TASK on r²SCAN+rVV10 geometries predicts that 2H-MoSe2 (P63/mmc) with Sn on 4.17% of the Mo sites (6.7×10²⁰ cm⁻³) (bulk layered crystal, periodic array of neutral dopants, at the undoped r2SCAN+rVV10 lattice, no spin-orbit coupling) (remark: not checked against measurements) has a theoretical mean energy of the minority-spin impurity band in the gap (above the valence band edge) of 0.36 eV, a theoretical bottom of the minority-spin impurity band in the gap (above the valence band edge) of 0.03 eV, a theoretical top of the minority-spin impurity band in the gap (above the valence band edge) of 0.54 eV, a filling of the minority-spin impurity band in the gap of 33 %, a share on Sn of the minority-spin impurity band in the gap of 2 % and a share on Sn's neighbors of the minority-spin impurity band in the gap of 6 %.
LAK on r²SCAN geometries gives F-43m ZnSe containing 6.9×10²⁰ cm⁻³ of Sb_Se defects (3.12% of Se sites) (without spin-orbit coupling, r2SCAN cell size and shape kept as before doping, periodically spaced neutral dopants, local point group -43m) (remark: not checked against measurements; another form is close in energy, and other methods may prefer it; its carriers are neither clearly free nor bound; the valence band edge is ill-defined) a theoretical mean energy of the minority-spin impurity band in the gap (above the valence band edge) of 0.39 eV, a theoretical bottom of the minority-spin impurity band in the gap (above the valence band edge) of 0.21 eV, a theoretical top of the minority-spin impurity band in the gap (above the valence band edge) of 0.54 eV, a filling of the minority-spin impurity band in the gap of 67 %, a share on Sb of the minority-spin impurity band in the gap of 39 % and a share on Sb's neighbors of the minority-spin impurity band in the gap of 19 %.
LAK on r²SCAN geometries predicts that AlN (P63mc) with Sn on 1.39% of the Al sites (6.7×10²⁰ cm⁻³) (periodic array of neutral dopants, at the undoped r2SCAN lattice, no spin-orbit coupling) (remark: not checked against measurements) has a theoretical mean energy of the minority-spin impurity band in the gap (above the valence band edge) of 4.97 eV, a theoretical bottom of the minority-spin impurity band in the gap (above the valence band edge) of 4.79 eV, a theoretical top of the minority-spin impurity band in the gap (above the valence band edge) of 5.03 eV, a filling of the minority-spin impurity band in the gap of 0.0 %, a share on Sn of the minority-spin impurity band in the gap of 32 % and a share on Sn's neighbors of the minority-spin impurity band in the gap of 48 %.